DFT results

a-InGaZnO4 (cooling rate 270 K/ps), Ga atom (bonded to 4 O at 1.79 to 1.97 Å), no defects, quench #7 | r2SCAN with semicore states (remark: such values missed their lab check; a learned potential made the glass; the sign means little, as η is near 1) | ⁷¹Ga QCC (C_Q) -32.3 MHz